Calculated properties

With N12, we obtain for RhAgCu5Al (Pmm2) (+3.38% [010]/[001] shear strain) a density of states within about 0.2 eV of the Fermi energy of 0.387 states/eV per atom.

With LDA, we obtain for HfSeHBr (R3m) a cell volume per atom of 18 Å3/atom.

Calculations on Sr2Ag2MgO2Se2 (I4/mmm) with PBEsol yield an incompressibility of 74 GPa.

Calculations on Sc2Pd2Sn (P4/mbm) with HSE06 (remark: doubtful: it includes the strain energy of another functional's geometry) yield a formation enthalpy of -1.0 eV atom⁻¹.

With PBEsol, we obtain for CsMg4PAs2 (P4/mmm) a minimum optical phonon frequency ω_min at the Γ point (imaginary modes negative) of 40.53 1/cm.

With PBEsol, we obtain for Mo10CuNiAl4 (I-42m) a density of states within about 0.4 eV of the Fermi energy of 0.648 states/eV per atom.

Calculations on Bi2Ge3O9 (P63/m) (-3.6% (11-20) biaxial strain) with r2SCAN+D3(BJ) (remark: doubtful) yield a CBM effective mass of 0.87 mₑ.

With sX-LDA, we obtain for Cs2SiF6 (Fm-3m) a calculated minimum vertical band gap of 9.307 eV.

Calculations on wurtzite ZnS (P63mc) (+2.4% shear strain between [1-100] and [11-20]) with DD-r2SCANH yield a calculated energy gap of 3.7 eV. As measured, unstrained ZnS (2H, P63mc) has a band gap of 3.91 eV (2 K, gap at Gamma).

With r2SCAN+SOC, we obtain for Ti4CoRh (P4/mmm) a density of states within about 0.2 eV of the Fermi energy of 0.625 states/eV per atom.

With revTPSS, we obtain for TiTaAl6 (C2/m) (remark: doubtful: it includes the strain energy of another functional's geometry) a formation enthalpy of -0.4 eV atom⁻¹.

With r2SCAN+rVV10, we obtain for PbCO3 (Pmmn) (under 4 GPa pressure) a CBM effective mass of 1.30 mₑ.

Calculations on Sc3AsSeS (Imm2) (-1.5% biaxial strain in the (001) plane) with PBEsol yield a cell volume per atom of 18 Å3/atom.

With r2SCAN, we obtain for MnRu (Pm-3m) a net spin moment of 1.6 μ_B/atom.

Calculations on AgCu4Sn (F-43m) with rMS-RPBEl yield a formation enthalpy of 0.0 eV atom⁻¹.

Calculations on CsAuTeSe2 (C2/c) with PBEsol yield an isotropic aggregate VS of 1.113 km s⁻¹ and a Debye characteristic temperature from elastic data of 116.7 K.